Simulation summary

At the r2SCAN level, KTP-type TlTiO(PO₄) shows a thallium 6s occupation number per atom of 1.9, a normalized first moment of the occupied Tl 6s projected density of states about the VBM of -2.23 eV, a thallium 6p occupation number per atom of 0.5, a normalized first moment of the occupied Tl 6p projected density of states about the VBM of -3.19 eV, a titanium 3d occupation number per atom of 1.9 and a normalized first moment of the occupied Ti 3d projected density of states about the VBM of -3.46 eV.

At the r²SCAN+rVV10 level, CaLaY2Sb4 [P2/m] shows an absorption cross section per unit volume of a small sphere in water from 400 to 700 nm of 14 μm²/μm³ and an absorption cross section per unit volume of a small sphere in water from 700 to 1350 nm of 9.7 μm²/μm³.

At the r2SCAN level, trigonal SrMgGa₂Al₂ [P-3m1] shows a V/N of 21.6 A^3/atom.

According to r²SCAN+rVV10 shifted to the HSE06 gap, trigonal TlMgAlCl₆ [P312] has a direct-transition absorption onset at α = 1 × 10⁴ cm⁻¹ of 5.45 eV, a calculated absorption onset relative to the band gap of 0.05 eV, a direct-transition absorption onset at α = 10 × 10⁴ cm⁻¹ of 5.78 eV, an absorption coefficient at 589 nm from direct transitions of 0.00 per μm and a photovoltaic efficiency limit of a 0.5 μm film from direct optical transitions of 0.0 %.

At the r²SCAN+rVV10 level, triclinic C₃₀H₃₀CoF₆N₆O₂ [P-1] shows an enthalpy of formation of -0.28 eV atom⁻¹.

At the r²SCAN+U level, monoclinic RbVBP₂O₈(OH) [P2₁/c] shows an enthalpy of formation of -2.48 eV atom⁻¹.

According to r2SCAN, trigonal CsY(SO₄)₂ [P-3] has an enthalpy of formation of -2.27 eV atom⁻¹.

At the r²SCAN shifted to the HSE06 gap level, pectolite (NaCa₂Si₃O₈(OH)) shows a direct-transition absorption onset at α = 1 × 10⁴ cm⁻¹ of 7.33 eV, a calculated absorption onset relative to the band gap of 0.57 eV, a direct-transition absorption onset at α = 10 × 10⁴ cm⁻¹ of 8.30 eV, an absorption coefficient at 589 nm from direct transitions of 0.00 per μm and a photovoltaic efficiency limit of a 0.5 μm film from direct optical transitions of 0.0 %.

According to r2SCAN, Mg2PtAl3 [P63/mmc] has a DOS at the Fermi level (SOC included) of 0.27 per eV per atom and a cohesive energy per atom with spin-orbit coupling (SOC) of 3.76 eV atom⁻¹.

At the r2SCAN level, hexagonal Sc₃Mg₃PtSi₂ [P-62m] (remark: metallic, and in good metals electrons carry most of the heat) shows a bulk/shear modulus ratio of 1.53, a speed of sound (longitudinal) of 6.11 km/s, a transverse wave speed cT of 3.61 km/s, a mean acoustic wave velocity of 4.00 km/s, a Debye temperature (ΘD) of 447 K and a κph,min of 1.0 W m⁻¹ K⁻¹.

At the r2SCAN level, orthorhombic Pd₃PtSn [Pnma] shows a product of resistivity and electron mean free path along the least favourable axis of 23.4 ×10⁻¹⁶ Ω m².

According to r2SCAN, tetragonal ZrAgZn₂ [P4/mmm] has a V/N of 16.9 A^3/atom.

At the r2SCAN level, Sr2Au2Ge [C2/m] shows an absorption cross section per unit volume of a small sphere in water from 400 to 700 nm of 29 μm²/μm³ and an absorption cross section per unit volume of a small sphere in water from 700 to 1350 nm of 5.7 μm²/μm³.

According to HSE06, monoclinic Ba₄TbPd₃O₁₂ [C2/m] (remark: 4f levels left out) has a calculated electronic band gap of 0.00 eV.

According to r2SCAN, orthorhombic Ca₂Pt₂Ag [Immm] has a shortest Pt–Pt distance of 2.62 Å, a distance between the nearest platinum and silver atoms of 2.73 Å and a distance between the nearest calcium and platinum atoms of 2.95 Å.

According to r²SCAN+U, BaNp2F8 [C2/m] has a modulus of the Np atomic spin moment with SO coupling of 3.37 μB.